DFT results

crystal & case & method & remark & passivation reaction energy (negative if exothermic) exchanging atoms with rhombohedral Sb and Ge (Fermi level at mid-gap of Ge) [eV] \\
\hline
Ge dangling bond backed by two Ge and one O, with the dangling-bond Ge swapped for Sb, near the Al2O3 interface on Ge(001) & distance from interface 1 0.8 Å, within Ge, upper (001) face adjoining Al2O3 & HSE06 & one site in one model; not checked against measurements & -0.02 \\